First-principles data

## HfZr3Pd2 (P4mm), at 8 GPa
DFT (PBEsol) results
DOS within ~0.2 eV of EF: 0.629 states/eV per atom

## Sn₂GeSe₃ (P3m1), +1.6% equibiaxial strain in (112̄0)
r2SCAN meta-GGA results
strain-induced change in total energy: 2.561 meV atom⁻¹
avg. in-plane stress (+ = tension): 0.940 GPa